Calculated properties

CaAu₂SiS₄ (I222, No. 23) by DFT (LDA) -> theoretical lowest direct band-gap energy E_dir 2.164 eV